First-principles data

N_O defect in amorphous InGaZnO4 with a low mass density of 5.53 g cm⁻³, O site originally coordinated by Ga (1.87 Å) and three In (2.11, 2.24 and 2.42 Å) by HSE06 (remark: a learned potential made the glass; not checked against measurements, and a related check on crystals missed; a single hole may be bound too weakly; one site in one model; includes a lasting rearrangement of the glass) => effective two-electron correlation energy (U_eff) -0.90 eV